{"formula": "(11-20)-oriented Mo2AlC surface", "sg": "R3m, No. 160", "case": "6.0 Å thin film", "xc": "DFT (PBEsol)", "density of states within about 0.2 eV of the Fermi energy [states/eV per atom]": 0.883}
{"formula": "(001)-oriented FePd3Cu surface", "sg": "Cmcm, No. 63", "case": "3.9 Å thin film", "xc": "PBEsol+SOC", "density of states within about 0.2 eV of the Fermi energy [states/eV per atom]": 0.946, "maximum local spin moment [μ_B]": 3.263, "maximum absolute local orbital moment [μ_B]": 0.068}
{"formula": "(010)-oriented In2F3 surface", "sg": "C2/m, No. 12", "case": "6.5 Å thin film", "xc": "AM05", "specific surface energy [J m-2]": 0.3}
{"formula": "Hf4ZnInC2", "sg": "P-6m2, No. 187", "xc": "SCAN+rVV10", "density of states within about 0.4 eV of the Fermi energy [states/eV per atom]": 0.455}
{"formula": "RuCu4Ni4", "sg": "I4/mmm, No. 139", "xc": "HSE12s", "computed E_gap [eV]": 0.0}
{"formula": "UWC2", "sg": "Pnma, No. 62", "xc": "r2SCAN meta-GGA", "formation energy from the elements [eV atom⁻¹]": -0.4}
{"formula": "Ta4MoS3Se7", "sg": "R3m, No. 160", "xc": "r2SCAN+D3(BJ)", "cell parameter a [angstrom]": 3.381, "c lattice constant [angstrom]": 94.89}
{"formula": "LaZn3Ge", "sg": "Fmm2, No. 42", "xc": "MACE-MPA-0 (machine-learned potential)", "C44 [GPa]": 50.44, "VRH Poisson's ratio": 0.274, "speed of sound (longitudinal, polycrystalline) [km/s]": 4.330, "transverse sound velocity v_t of the polycrystalline aggregate [km/s]": 2.417, "Debye temperature Θ_D from the average sound velocity [K]": 295.6}